First-principles data

[PBEsol] V2Rh3 (space group Immm, orthorhombic): volume = 13.3 Å³/atom
[HSE06] SrGeV2O8 (space group C2/m, monoclinic): volume = 14.0 Å³/atom
[r2SCAN+SOC] Ca6Si2NF (space group Fm-3m, cubic): volume = 21.6 Å³/atom
[r²SCAN] La2Ru4AlIn3B2 (space group I4mm): volume = 18.3 Å³/atom
[MEAM (force field)] Fe5Co2Ni5 (space group C2/m, monoclinic): volume = 11.4 Å³/atom
[PET-OMat-S (machine-learned potential)] Fe5Ni6Ga (space group C2/m, monoclinic): volume = 11.4 Å³/atom
[PBEsol] AgIn8 (space group I4/mmm, tetragonal): volume = 24.2 Å³/atom
[PBEsol] HfNb2WN4 (space group P-6m2, hexagonal): volume = 10.5 Å³/atom
[r²SCAN] Ta3Co4Ge2Si2 (space group Immm, orthorhombic): volume = 13.2 Å³/atom
[PBEsol] Y3RhGa3Sn2 (space group P-62m, hexagonal): volume = 21.1 Å³/atom
[PBEsol] Mg2Ag3In (space group P-3m1, trigonal): volume = 18.1 Å³/atom
[PBEsol] CuAuAl2Se4 (space group I-4, tetragonal): volume = 22.5 Å³/atom
[r²SCAN] SrMgSe2 (space group R-3m, rhombohedral): volume = 25.4 Å³/atom
[HSE06] Mg3PdAl3Ge2 (space group P-62m, hexagonal): volume = 17.6 Å³/atom
[r²SCAN] Cu4As (space group I4/m): volume = 12.5 Å³/atom
[SevenNet-0 (machine-learned potential)] Mn3CuIn4 (space group I4/mmm, tetragonal) (remark: not the ground state): volume = 17.8 Å³/atom